Computed values

According to DFT (r2SCAN), Zn₇Ga₃ (P-1) has a ΔE_f of 0.06 eV/atom.
According to DFT (PBEsol), Rh2Ni3 (Immm) has a ΔE_f of 0.06 eV/atom.